## NbGe6 (P-1)
DFT-r2SCAN results
mean atomic volume: 20.3 Å^3/atom

## W3O8 (#12)
r2SCAN+U results
mean atomic volume: 15.9 Å^3/atom

## CoMnO4H (#6)
r2SCAN+rVV10 results
mean atomic volume: 7.8 Å^3/atom

## CoMgSb6 (#201)
r2SCAN+rVV10 results
mean atomic volume: 26.6 Å^3/atom

## Zr3ScN5 (#12), without spin polarization
DFT-r2SCAN results
mean atomic volume: 12.1 Å^3/atom

## Mg2Ti2Se5 (C2/m)
r2SCAN+rVV10 results
mean atomic volume: 21.0 Å^3/atom

## Ni3NbSe5 (#12)
r2SCAN+rVV10 results
mean atomic volume: 18.0 Å^3/atom

## NiZnAsBr (P3m1)
r2SCAN+rVV10 results
mean atomic volume: 18.4 Å^3/atom

## NiBaTe3 (#2)
DFT-r2SCAN results
mean atomic volume: 33.1 Å^3/atom

## TaWS5 (P21/m), no spin
r2SCAN+rVV10 results
mean atomic volume: 19.3 Å^3/atom

## Ti7Si3 (#79)
DFT-r2SCAN results
mean atomic volume: 15.7 Å^3/atom

## Ga5Fe3O12 (#164)
DFT-r2SCAN results
mean atomic volume: 10.4 Å^3/atom